Simulation summary

According to r2SCAN meta-GGA, Nb2NiPd (No. 123) has a permittivity at 633 nm (ε1) of -12 and a permittivity at 633 nm (ε2) of 21.

According to r2SCAN meta-GGA, LaCu5Zn7 (No. 44) has a permittivity at 633 nm (ε1) of -10 and a permittivity at 633 nm (ε2) of 19.

At the r2SCAN meta-GGA level, YMg3Ru (No. 11) shows a permittivity at 633 nm (ε1) of -5.6 and a permittivity at 633 nm (ε2) of 16.

According to r2SCAN meta-GGA, SrPdZnGa2 (No. 119) has a permittivity at 633 nm (ε1) of -7.6 and a permittivity at 633 nm (ε2) of 15.

At the r2SCAN meta-GGA level, BaMg2Sn2 (No. 139) shows a permittivity at 633 nm (ε1) of 11 and a permittivity at 633 nm (ε2) of 22.

According to r2SCAN meta-GGA, Tm3Ni7B2 (No. 194) has a permittivity at 633 nm (ε1) of -4.8 and a permittivity at 633 nm (ε2) of 23.

At the r2SCAN meta-GGA level, Ru2Ga (No. 139) shows a permittivity at 633 nm (ε1) of 8.6 and a permittivity at 633 nm (ε2) of 29.

At the r2SCAN meta-GGA level, Fe3Co3Si2 (No. 160) shows a permittivity at 633 nm (ε1) of 11 and a permittivity at 633 nm (ε2) of 26.